Calculated properties

| crystal | case | functional | remark | net Pt GPC at 300 °C [atoms/nm²] | net Si GPC at 300 °C [atoms/nm²] | net Pt GPC at 400 °C [atoms/nm²] | net Si GPC at 400 °C [atoms/nm²] |
|---|---|---|---|---|---|---|---|
| thermal ALD of PtSi on Si-terminated PtSi(011) (axes b < a < c) from Pt(CH3)3Cp, then SiH2Cl2 | doses: 10 Pa for 2 s then 100 Pa for 10 s, with 5 s purges | a mean-field microkinetic model on optB88-vdW//rev-vdW-DF2 (worse than guessing on published processes) | this model missed its lab check; the model has no sink for the precursor's carbon, so any that stays limits growth; some by-products' volatility is assumed; no growth of PtSi, with solid C favoured; that may be false, as this functional puts deposition too far uphill; not yet steady | 0.0062 | 0.0061 | 0.015 | 0.019 |